| Crystal | Symmetry | Theory | Remark | Result |
|---|---|---|---|---|
| tetragonal GaAl4Sb5 | No. 82 | PET-MAD-S 1.6 (machine-learned potential) | - | elastic stiffness constant C44 35.09 GPa; ν_H 0.278; Vickers hardness (empirical model) 3.980 GPa; longitudinal sound speed in the polycrystalline material 4.394 km/s; S-wave velocity of the polycrystalline material 2.437 km/s; θ_D^el 261.8 K |
| GaIn4As3P2 | R3m | PET-MAD-S 1.6 (machine-learned potential) | - | elastic stiffness constant C44 25.84 GPa; ν_H 0.294; Vickers hardness (empirical model) 4.343 GPa; longitudinal sound speed in the polycrystalline material 4.368 km/s; S-wave velocity of the polycrystalline material 2.361 km/s; θ_D^el 263.9 K |
| tetragonal Ni4NbV3 | No. 139 | SevenNet-0 (machine-learned potential) | - | elastic stiffness constant C44 72.93 GPa; ν_H 0.396; longitudinal sound speed in the polycrystalline material 5.649 km/s; S-wave velocity of the polycrystalline material 2.340 km/s; θ_D^el 338.4 K |
| trigonal NbMoSi4C6 | No. 156 | MACE-MPA-0 (machine-learned potential) | doubtful: the cell is unstable against strain in DFT | elastic stiffness constant C44 84.57 GPa; ν_H 0.265; longitudinal sound speed in the polycrystalline material 8.366 km/s; S-wave velocity of the polycrystalline material 4.734 km/s; θ_D^el 692.3 K |
| rhombohedral AlB4P3As2 | No. 160 | PET-OMAD-S (machine-learned potential) | - | elastic stiffness constant C44 72.89 GPa; ν_H 0.219; Vickers hardness (empirical model) 12.81 GPa; longitudinal sound speed in the polycrystalline material 7.958 km/s; S-wave velocity of the polycrystalline material 4.771 km/s; θ_D^el 652.9 K |
| cubic NbRhPb | No. 216 | DFT-LDA | - | elastic stiffness constant C44 58.01 GPa; ν_H 0.345; longitudinal sound speed in the polycrystalline material 4.672 km/s; S-wave velocity of the polycrystalline material 2.271 km/s; θ_D^el 281.3 K |
| trigonal Sr2ZnAs2 | No. 156 | PET-OMat-S (machine-learned potential) | - | elastic stiffness constant C44 11.04 GPa; ν_H 0.271; longitudinal sound speed in the polycrystalline material 3.522 km/s; S-wave velocity of the polycrystalline material 1.974 km/s; θ_D^el 210.2 K |
| tetragonal Ti3Au2 | No. 139 | SevenNet-l3i5 (machine-learned potential) | doubtful: it relaxed to a cell whose proportions differ from the given one's by over 8% | elastic stiffness constant C44 44.61 GPa; ν_H 0.370; longitudinal sound speed in the polycrystalline material 3.812 km/s; S-wave velocity of the polycrystalline material 1.731 km/s; θ_D^el 225.1 K |
| tetragonal Ag2CuSbS4 | No. 82 | DFT (PBEsol) | - | elastic stiffness constant C44 23.45 GPa; ν_H 0.382; longitudinal sound speed in the polycrystalline material 4.244 km/s; S-wave velocity of the polycrystalline material 1.854 km/s; θ_D^el 223.5 K |
| tetragonal Ir4Ga3Al | No. 123 | PET-OMat-S (machine-learned potential) | - | elastic stiffness constant C44 83.36 GPa; ν_H 0.374; longitudinal sound speed in the polycrystalline material 4.465 km/s; S-wave velocity of the polycrystalline material 2.006 km/s; θ_D^el 278.5 K |
| rhombohedral Sr4Te3 | No. 166 | DFT (PBEsol) | - | elastic stiffness constant C44 15.23 GPa; ν_H 0.275; longitudinal sound speed in the polycrystalline material 3.254 km/s; S-wave velocity of the polycrystalline material 1.812 km/s; θ_D^el 176.4 K |
| tetragonal ZrMoGe2Sb2 | No. 99 | PET-MAD-S 1.6 (machine-learned potential) | - | elastic stiffness constant C44 87.71 GPa; ν_H 0.214; longitudinal sound speed in the polycrystalline material 5.006 km/s; S-wave velocity of the polycrystalline material 3.020 km/s; θ_D^el 369.0 K |
| TaOsRh2 | P4/mmm | HSE06 hybrid DFT | doubtful: differences from other cells or methods may come from unequal k-meshes, smearings or other settings | elastic stiffness constant C44 230.3 GPa |
| hexagonal LuTaN2 | No. 194 | HSE06 hybrid DFT | - | elastic stiffness constant C44 202.3 GPa; ν_H 0.208; longitudinal sound speed in the polycrystalline material 6.296 km/s; S-wave velocity of the polycrystalline material 3.822 km/s; θ_D^el 556.7 K |
| tetragonal Au2InAlTe4 | No. 82 | DFT (PBEsol) | - | elastic stiffness constant C44 24.29 GPa; ν_H 0.352; longitudinal sound speed in the polycrystalline material 3.312 km/s; S-wave velocity of the polycrystalline material 1.584 km/s; θ_D^el 168.8 K |
| tetragonal AgIn2SbS2 | No. 119 | DFT (PBEsol) | - | elastic stiffness constant C44 19.43 GPa; ν_H 0.366; longitudinal sound speed in the polycrystalline material 3.771 km/s; S-wave velocity of the polycrystalline material 1.734 km/s; θ_D^el 193.6 K |